{"formula": "SbNbO4", "sg": "Cmmm, No. 65", "xc": "SevenNet-0 (machine-learned potential)", "ΔEf [eV atom⁻¹]": -1.9}
{"formula": "ScTaO4", "sg": "I4_1md, No. 109", "xc": "PET-OMat-S (machine-learned potential)", "compression modulus [GPa]": 193}